Na2TaNb5O16 [P1]; DFT (PBEsol) (remark: doubtful: the cell isn't fully relaxed); average electron effective mass 1.41 m_e
CuInSSe [I212121], -2.25% uniaxial strain along [001]; DFT (PBEsol); lowest optical phonon frequency at Γ (imaginary shown as negative) 60.06 cm-1
In3Al2As3Sb2 [R3m], (10-10) in-plane biaxial strain of +3%; MACE-MPA-0 (machine-learned potential); cell volume per atom 30.7 Å³/atom
Nb10MnRe [I4/mmm]; r²SCAN+rVV10; density of states N(E) averaged over approximately EF ± 0.4 eV 0.912 states/eV per atom; Nb5Mn–Nb5Re mixing energy (P4/mmm endmembers as reference) 4.310 meV/atom
MgCd2Zn3S6 [P3m1]; r2SCAN meta-GGA; static dielectric constant κ 8.5
BiInO3 [Pnma]; MACE-MPA-0 (machine-learned potential); E_form -1.53 eV per atom
Rb2AuBr [R-3m]; HSE06 hybrid DFT; calculated minimum direct band gap 3.562 eV
Li2NaAuO [P4/mmm]; SOGGA11 (remark: doubtful); average high-frequency dielectric constant 10.33; orientationally averaged refractive index in the long-wavelength limit 3.214
Hf2ZrSe4S2 [Cm]; optB88-vdW; average electron effective mass 0.54 m_e
BiSbSeTe2 [P2/m], ε = +1.5% along [010], all other strain components zero; HSE12; calculated minimum direct band gap 0.625 eV
Sc2N [I41/amd]; r2SCAN meta-GGA; E_form -1.42 eV per atom
WVS3Se [P3m1], (0001) in-plane biaxial strain of +1.5%; HSE06+D3(BJ); calculated band gap Eg 0.00 eV
CoNiCuAl2 [P3m1], +3% shear, axes [0001] and [1-100]; rSCAN; density of states N(E) averaged over approximately EF ± 0.2 eV 0.542 states/eV per atom
Ge3N4 [P31c]; DFT-LDA; cell volume per atom 12.0 Å³/atom
MgHg2Be2ZnS6 [Cm]; DFT (PBEsol); static dielectric constant κ 10.9
InGaAl2Sb4 [C2/m]; MACE-MPA-0 (machine-learned potential); E_form 0.02 eV per atom